* CsCdYF₆ (P312): PBEsol volume 21.6 Å³/atom
* SiO2 (P1): PBEsol lowest optical-branch frequency at the BZ center (negative for an imaginary mode) 48.78 cm⁻¹, relative permittivity εr (electronic contribution, averaged over directions) 2.060, n_avg (long-wavelength limit, mean over directions) 1.435 [experiment: SiO2 (amorphous): electronic permittivity 2.25, refractive index 1.46 (glass)]
* ordered Zr₀.₅Ti₀.₅ (P-6m2), 1 + 1 superlattice: HSE12 density of states within about 0.4 eV of the Fermi energy 0.588 states/eV per atom
* CaNi₃ZnAl (P2/m), -1% uniaxial strain along [100]: HSE06 density of states within about 0.2 eV of the Fermi energy 0.382 states/eV per atom
* Mg₂BN₂I (C2/c): PBEsol+SOC (remark: doubtful) mh* (harmonic average over directions) 1.513 m0
* Ti3Te (Pm-3m): HSE06 (remark: doubtful) average electron speed at the Fermi level 2.901 10⁵ m/s
* Cr2SnGe3 (Amm2): r2SCAN mean nearest-neighbour (NN) distance of germanium for a coordination number of 14 2.882 Å
* ordered AlAs₀.₂₅Sb₀.₇₅ (P-4m2): r2SCAN elastic stiffness coefficient c13 43.81 GPa, elastic stiffness coefficient c33 91.37 GPa, elastic stiffness coefficient c44 43.87 GPa, νH 0.257, theoretical Vickers hardness (Hv, empirical model) 5.254 GPa, longitudinal sound velocity vl (polycrystalline) 5.096 km s⁻¹
* tetragonal scheelite BiVO₄ (I4₁/a), +1% uniaxial strain along [001]: r2SCAN lowest optical-branch frequency at the BZ center (negative for an imaginary mode) 51.99 cm⁻¹, relative permittivity εr (electronic contribution, averaged over directions) 6.419, n_avg (long-wavelength limit, mean over directions) 2.534, optical anisotropy Δn (ne − no) -0.204 [experiment: unstrained BiVO4 (phase not stated): refractive index 2.45 (single crystal, at 670 nm, mean refractive index)]
* ordered PbZnS₁.₅Te₀.₅ (R3m): LAK (remark: doubtful: it includes the strain energy of another functional's geometry) formation energy -0.68 eV per atom
* Zr3S2Se4 (P3m1), on the lattice of Ti3S2Se4: sX-LDA computed Eg 0.00 eV
* pseudobrookite MgTi₂O₅: HSE06+BSE binding energy of the first direct exciton 0.724 eV, EX (lowest bright state) 3.986 eV, refractive index at 589 nm including excitonic effects 2.250 [experiment: refractive index 2.23 (at 589 nm, greatest principal value)]